Computed values

HSE run on α-alumina, As-for-Al substitution (As_Al), charge -1, spin 1/2, about C3 symmetry, nucleus: Al with 6 O at 1.87 to 1.98 Å, 3.19 Å from the atom with the most spin (remark: the isotropic part lacks core polarization) finished: smallest-magnitude principal component of A(²⁷Al) = -4.75 MHz, aluminum-27 A-tensor principal value ranked second by magnitude = -7.63 MHz, largest-magnitude principal component of A(²⁷Al) = -7.63 MHz
HSE run on wurtzite aluminum nitride, H interstitial (H_i), charge 0, spin 1/2, about C3v symmetry, nucleus: Al with 4 N at 1.89 to 1.92 Å and 1 H at 1.97 Å, 1.97 Å from the atom with the most spin, mean of 3 alike (remark: this charge is never the stable one; the isotropic part lacks core polarization) finished: smallest-magnitude principal component of A(²⁷Al) = -10.2 MHz, aluminum-27 A-tensor principal value ranked second by magnitude = -14.3 MHz, largest-magnitude principal component of A(²⁷Al) = -14.4 MHz